1. KAuTe2 (space group P4/mbm), (100) surface, 4.0 Å film: r²SCAN VBM depth below vacuum 5.17 eV
2. Pb2SSnTe2 (space group P-3m1), (11-20) slab, 4.4 Å thick film: vdW-DF2 computed direct gap Eg,dir 1.164 eV
3. AgInTe3Zr (space group P21/m): GGA-PBEsol GH 19.04 GPa, Young's modulus (Voigt–Reuss–Hill average) 47.84 GPa, Poisson's ratio from the Hill-averaged bulk and shear moduli 0.256, longitudinal wave speed cL in a polycrystal 2.904 km/s, speed of sound (shear waves, polycrystal) 1.662 km/s, Debye temperature from elastic constants 181.1 K
4. ordered Mg1.5Zn1.5BN3 (space group I4mm): vdW-DF3-opt2 N(E) within ~0.4 eV of EF 0.121 states/eV per atom